Simulation summary

A vacancy on the O sublattice in hafnium oxide in Pca21, #29 (charge +1, spin 1/2, on the O site with 3 Hf at a mean 2.10 Å, about C1 symmetry, nucleus: O with 3 Hf at 2.01 to 2.19 Å, 3.73 Å from the atom with the most spin) was studied in r²SCAN on HSE06 geometries (remark: the electron may be partly the host's own), where its CQ(¹⁷O) equals 1.72 MHz and its N↑ − N↓ in the atom's Voronoi cell equals 0.037 electrons.